Sc-Mg-Rh compound ScMg₂Rh (I4/mmm), (103) facet, outermost layer Mg, subsurface Mg and Mg and, on the other side, outermost layer Rh, subsurface Sc / r2SCAN / mean surface energy γ 1.33 J/m^2 / isotropic part of the mean tensile surface stress 0.6 N/m
La-Au compound LaAu₂ (P6/mmm), (0001) facet, outermost layer 2 Au, subsurface La / r2SCAN / work function φ 4.54 eV